Task: estimate the r2SCANh result for K2Mo3O10 (space group C2/c).
Answer: electronic permittivity 3.04

Q: What does B3LYP give for CaGa2O4 (space group Pna21)?
A: The electronic permittivity is 3.11.